First-principles data

tetragonal ordered InAs<sub>0.5</sub>Sb<sub>0.5</sub> (P4/nmm), started as Pmmn
functional: PBEsol
mean atomic volume: 25.5 Å^3/atom